According to r2SCAN+rVV10, NaLaSn₂O₆ (P4/mmm) has a volume of 13.1 Å³/atom.

At the MACE-MPA-0 (machine-learned potential) level, Fe₂CoAlC (P4/mmm) (pressurized to 3 GPa) shows a volume of 10.3 Å³/atom.

According to DFT-PBEsol, Pb₇STe₆ (R3̄m) (pressurized to 8 GPa) has a volume of 28.3 Å³/atom.

According to PET-OMat-S (machine-learned potential), Zr₃TaNb₈ (R3m) (under biaxial strain of -0.5% in the (101̄0) plane) has a volume of 19.9 Å³/atom.

At the DFT-r2SCAN level, ordered RuPSe₀.₅S₀.₅ (P1̄) (P1̄ ordered phase, 57% dissimilar pairs) shows a volume of 15.7 Å³/atom.

At the DFT-HSE06 level, SrCa₂YTe₄ (P2/m) shows a volume of 32.3 Å³/atom.

At the vdW-DF3-opt2 level, Ru2AgCu5 (P3m1) shows a volume of 12.9 Å³/atom.

According to r2SCAN+rVV10, Pb₇S₅Se₂ (C2/m) has a volume of 27.0 Å³/atom.

According to SevenNet-0 (machine-learned potential), Rb₂AgHoF₆ (P4/mmm) has a volume of 20.2 Å³/atom.

At the EAM (force field) level, TaAl₆ (C2/m) shows a volume of 16.7 Å³/atom.

At the PET-OMat-S (machine-learned potential) level, Sr₂AgBi (Pm3̄m) shows a volume of 33.2 Å³/atom.

According to DFT-r2SCAN, ScZn₃AlO₆ (R3m) has a volume of 11.2 Å³/atom.

According to PET-MAD-S 1.6 (machine-learned potential), Pd₄Cu₅ (C2/m) has a volume of 13.1 Å³/atom.

At the PET-OMAD-S (machine-learned potential) level, Ta₃WTi₂C₆ (P3̄m1) shows a volume of 10.5 Å³/atom.

At the DFT-PBEsol level, W₂Co₃Ag₃ (Amm2) shows a volume of 14.0 Å³/atom.

At the DFT-PBEsol level, Li₂SnI₄ (P1̄) (C2/m ordered phase) shows a volume of 32.7 Å³/atom.

At the DFT-r2SCAN level, Ge₂SnTe₄ (C2/m) (under biaxial strain of -0.8% in the (001) plane) shows a volume of 30.1 Å³/atom.

According to r2SCAN+rVV10, PbMg₄S₃Se₂ (Imm2) has a volume of 26.0 Å³/atom.

At the DFT (LDA) level, LiYbMn₂P₂ (P3̄m1) (remark: not the ground state; doubtful) shows a volume of 12.8 Å³/atom.

At the DFT-PBEsol level, MnCo2Pd (P3m1) shows a volume of 12.3 Å³/atom.

At the DFT-PBEsol level, Fe₂Co₃Ga (P3̄m1) shows a volume of 11.1 Å³/atom.

At the DFT-r2SCAN level, MnFeCo₃Ni₃ (Cccm) (under biaxial strain of +1% in the (001) plane) shows a volume of 11.2 Å³/atom.

At the r2SCAN+D3(BJ) level, ordered WSSe₀.₅Te₀.₅ (P3m1) (under biaxial strain of -1% in the (0001) plane) shows a volume of 19.9 Å³/atom.

According to DFT-r2SCAN, Zr2CdAl (P4/mmm) has a volume of 20.2 Å³/atom.